Computed values

With DFT (LDA), we obtain for a 2D slab of ordered Sn₀.₅Ge₀.₅S₀.₅Se₀.₅ (+4% biaxial strain in its plane) (remark: doubtful) an ionisation energy of 5.32 eV.
Calculations on ordered Sc₀.₈Al₀.₂N (C2/m, no. 12) (+3% biaxial strain in the (010) plane) with PET-OMAD-S (machine-learned potential) yield a volume per atom of 11.1 A^3/atom.
Calculations on Sn₂Cu₂AuNi₃ (Pm, no. 6) (+2.4% biaxial strain in the (001) plane) with DFT-PBE yield a D(E) averaged from about 0.2 eV below to about 0.2 eV above E_F of 0.537 states/eV per atom.
Calculations on BaFCl (P4/nmm, no. 129) (on the lattice of PbFCl) with HSE06@PBE yield a calculated band gap of 6.49 eV.